hydroxylated ZrO2(-111) in the monoclinic phase, with 4.5 bridging OH/nm², reaction [C2H5O]* + HfCl4 → Cl* + [C2H5O]HfCl3* at a full inhibitor layer of ethanol (bound by EtOH + OH* → C2H5O* + H2O; 4.5 per nm²), 1.33 nm² cell, gas at 10 Pa by transition-state theory on optB88-vdW//r²SCAN+rVV10 (remark: not checked against measurements; from a constrained structure, not a true saddle; with estimated vibrations) -> log10 of the forward rate constant from the adsorbed state (s⁻¹) at 250 °C 11.5, log10 γ (γ = reaction probability per collision) at 250 °C -0.9
dehydrated amorphous SiO2 with 1.4 free OH groups per nm² and strained, exposed Si atoms, reaction SiH4 → SiH3* + H*, 1.45 nm² cell, gas at 10 Pa by transition-state theory on rev-vdW-DF2//r²SCAN+rVV10 (remark: this method missed its lab check on sticking probabilities; one patch of a glass that a learned potential made; the slab has a lower form; with estimated vibrations) -> log10 of the forward rate constant from the adsorbed state (s⁻¹) at 250 °C 7.1
Cu2O(100) slab with 5.6 bridge-bonded OH per nm² (native Cu oxide model), reaction O-H* + Ru(C6H6)(chd) → O-Ru(chd)(C6H6·H)* (Ru(C6H6)(chd) = (benzene)(1,3-cyclohexadiene)ruthenium), 1.43 nm² cell, gas at 10 Pa by transition-state theory on HSE06-D3(BJ)//r²SCAN+rVV10 (remark: r2SCAN+rVV10 missed its lab check on sticking probabilities; a lower path may exist; with estimated vibrations) -> log10 of the forward rate constant from the adsorbed state (s⁻¹) at 250 °C -7.9
OH-terminated amorphous Ta2O5 (4.7 OH nm⁻²), reaction [C2H3O2]H* + Hf(NMe2)4 → [C2H3O2]Hf(NMe2)3* + HNMe2 (Hf(NMe2)4 = tetrakis(dimethylamido)hafnium) at a full inhibitor layer of acetic acid (bound by AcOH + OH* → C2H3O2* + H2O; 3.9 per nm²), less one molecule per cell,, 1.27 nm² cell, gas at 10 Pa by transition-state theory on optB88-vdW//r²SCAN+rVV10 (remark: not checked against measurements; one patch of a glass that a learned potential made; the slab has a lower form; with estimated vibrations) -> log10 of the forward rate constant from the adsorbed state (s⁻¹) at 250 °C 10.0
clean (110) facet of W, reaction [C5H14NSi]* + SiH(NMe2)3 → NMe2* + [C5H14NSi]SiH(NMe2)2* (SiH(NMe2)3 = tris(dimethylamino)silane) at a full inhibitor layer of (dimethylamino)trimethylsilane (bound by SiMe3(NMe2) → SiC5H14N* + ½ H2; 2.0 per nm²), 1.48 nm² cell, gas at 10 Pa by transition-state theory on rev-vdW-DF2//r²SCAN+rVV10 (remark: not checked against measurements; from a constrained structure, not a true saddle; with estimated vibrations) -> log10 of the forward rate constant from the adsorbed state (s⁻¹) at 250 °C -29.0
a-Si3N4 surface bearing 4.3 NH2 groups and 4.3 NH groups per nm², reaction N-H* + CoCp(CO)2 → N-Co(CO)2* + CpH (CoCp(CO)2 = dicarbonyl(cyclopentadienyl)cobalt), 1.16 nm² cell, gas at 10 Pa by transition-state theory on optB88-vdW//r²SCAN+rVV10 (remark: r2SCAN+rVV10 missed its lab check on sticking probabilities; its edge-sharing tetrahedra may be unusually reactive; one patch of a glass that a learned potential made; the slab has a lower form; with estimated vibrations) -> log10 of the forward rate constant from the adsorbed state (s⁻¹) at 250 °C -4.3
clean (0001) facet of Ru, reaction Hf(MeCp)2Me(OMe) → Hf(MeCp)2(OMe)* + Me* (Hf(MeCp)2Me(OMe) = methoxo(methyl)bis(methylcyclopentadienyl)hafnium) at a full inhibitor layer of 3-hexyne (bound by hexyne → C6H9* + ½ H2; 3.2 per nm²), 1.57 nm² cell, gas at 10 Pa by transition-state theory on optB88-vdW//r²SCAN+rVV10 (remark: not checked against measurements; an unconfirmed saddle; with estimated vibrations) -> log10 of the forward rate constant from the adsorbed state (s⁻¹) at 250 °C -12.8
OH-terminated amorphous Al2O3 (7.2 OH nm⁻²), reaction O-H* + AlMe2(OiPr) → O-AlMe2* + iPrOH (AlMe2(OiPr) = isopropoxodimethylaluminium) at a full inhibitor layer of acetylacetone (enol) (bound by Hacac + OH* → C5H7O2* + H2O; 3.6 per nm²), 1.11 nm² cell, gas at 10 Pa by transition-state theory on rev-vdW-DF2//r²SCAN+rVV10 (remark: not checked against measurements; one patch of a glass that a learned potential made; the slab has a lower form; with estimated vibrations) -> log10 of the forward rate constant from the adsorbed state (s⁻¹) at 250 °C -7.5
amorphous HfO2 with 6.7 OH per nm², reaction O-H* + Ru(dmbd)(CO)3 → O-Ru(CO)3(dmbd·H)* (Ru(dmbd)(CO)3 = tricarbonyl(2,3-dimethylbutadiene)ruthenium), 1.19 nm² cell, gas at 10 Pa by transition-state theory on ωB97M-V//r²SCAN+rVV10 (remark: r2SCAN+rVV10 missed its lab check on sticking probabilities; a lower path may exist; one patch of a glass that a learned potential made; with estimated vibrations) -> log10 of the forward rate constant from the adsorbed state (s⁻¹) at 250 °C -5.1
clean (111) facet of Cu, reaction HfCp(NMe2)3 → Hf(C5H5)(NMe2)2* + NMe2* (HfCp(NMe2)3 = (cyclopentadienyl)tris(dimethylamido)hafnium) at a full inhibitor layer of ethanol (bound by EtOH → C2H5O* + ½ H2; 4.7 per nm²), 1.48 nm² cell, gas at 10 Pa by transition-state theory on optB88-vdW//r²SCAN+rVV10 (remark: not checked against measurements; a surface atom is drawn up, over an unknown barrier; an unconfirmed saddle; includes a rearrangement of the surface; the inhibitors move aside, over an unknown barrier; with estimated vibrations) -> log10 of the forward rate constant from the adsorbed state (s⁻¹) at 250 °C -0.7
clean (110) facet of Mo, reaction MoOCl4 → MoOCl3* + Cl* at a full inhibitor layer of bis(dimethylamino)dimethylsilane (bound by SiMe2(NMe2)2 → SiC6H17N2* + ½ H2; 2.0 per nm²), less one molecule per cell,, 1.54 nm² cell, gas at 10 Pa by transition-state theory on rev-vdW-DF2//r²SCAN+rVV10 (remark: not checked against measurements; with estimated vibrations) -> log10 of the forward rate constant from the adsorbed state (s⁻¹) at 400 °C 12.4
clean (100) surface of TiN, reaction Ru(dmbd)(CO)3 → Ru(CO)3* + dmbd* (Ru(dmbd)(CO)3 = tricarbonyl(2,3-dimethylbutadiene)ruthenium) at a full inhibitor layer of butanal (bound by butanal → C4H7O* + ½ H2; 5.6 per nm²), less one molecule per cell,, 1.78 nm² cell, gas at 10 Pa by transition-state theory on rev-vdW-DF2//r²SCAN+rVV10 (remark: not checked against measurements; from a constrained structure, not a true saddle; its electronic state is in doubt; the inhibitors move aside, over an unknown barrier; with estimated vibrations) -> log10 of the forward rate constant from the adsorbed state (s⁻¹) at 250 °C -30.3
W native oxide, modeled as a-WO3 with 4.1 OH/nm², reaction Hf(OiPr)4 → Hf(OiPr)3* + OiPr* (Hf(OiPr)4 = tetraisopropoxohafnium), 1.46 nm² cell, gas at 10 Pa by transition-state theory on optB88-vdW//r²SCAN+rVV10 (remark: r2SCAN+rVV10 missed its lab check on sticking probabilities; one patch of a glass that a learned potential made; with estimated vibrations) -> log10 of the forward rate constant from the adsorbed state (s⁻¹) at 250 °C 5.0
clean (111) facet of Pt, reaction HfCpCl3 → Hf(C5H5)Cl2* + Cl* (HfCpCl3 = trichloro(cyclopentadienyl)hafnium), 1.07 nm² cell, gas at 10 Pa by transition-state theory on rev-vdW-DF2//r²SCAN+rVV10 (remark: this method missed its lab check on sticking probabilities; its electronic state is in doubt) -> log10 of the forward rate constant from the adsorbed state (s⁻¹) at 250 °C 10.6